DFT results

According to MACE-MPA-0 (machine-learned potential), ordered Pt2Ge0.75Si0.25 [Pmm2] (remark: doubtful: it relaxed to a cell whose proportions differ from the given one's by over 8%; without LO-TO splitting) has a highest-frequency Γ mode without LO–TO splitting of 346 cm⁻¹. At the PBEsol level, Zn3TeO6 [R3] (on the lattice of Ni3TeO6) shows a mean nearest-neighbour distance of 1.940 Å and a ⟨d⟩ from the Zn site to its 6 NNs of 2.086 Å.